Simulation summary

At the r2SCAN+rVV10 level, a surface Hf atom (bonded to 4 O, and to C of the adsorbate; 0.9 Å below the adsorbate-free surface's top heavy atom) beside intact adsorbed SiMe3(NHSiMe3) on bare m-HfO$_2$(001) surface (adsorbate coverage of 0.95 per nm²) (remark: the surface is metastable, as it has a lower form; at best metastable, as a reacted form is lower; a bond of the surface opens) shows a shortest Hf–O bond length of 1.90 Å, a maximum bond distance r$_{max}$(Hf–O) of 2.08 Å and a Hf(surface)-C(adsorbate) bond distance of 2.55 Å.